Simulation summary

| formula | space group | system | functional | remark | result |
|---|---|---|---|---|---|
| CsSnTeSe2 | P-1 | - | r2SCAN+rVV10 | - | volume 36.0 Å³ per atom |
| Ta2S | P4/nmm, no. 129 | - | r2SCAN+rVV10 | - | magnetic moment 0.00 μB per atom |
| BeZnGe2As4 | I-4, no. 82 | (112) face | r²SCAN | may be polar | surface energy 0.92 J/m² |
| NbBS | R-3m, no. 166 | - | r2SCAN+rVV10 | - | density 5.33 g/cm³; energy above competing phases 18 meV/atom; cohesive energy 6.44 eV/atom; states at Fermi level 0.19 per eV per atom |
| TiP2 | Pnma | - | r2SCAN+rVV10 | - | formation energy -0.92 eV per atom |
| MgRuO4 | Cmmm, no. 65 | - | r²SCAN | - | shear modulus 78 GPa; Young's modulus 201 GPa |
| Bi15GaZr16O56 | R-3m | - | r²SCAN | - | density 7.34 g/cm³; energy above competing phases 74 meV/atom; cohesive energy 5.84 eV/atom |
| PrY11In12S36 | Pm, no. 6 | - | HSE06+D3 | - | density 3.83 g/cm³; energy above competing phases 126 meV/atom |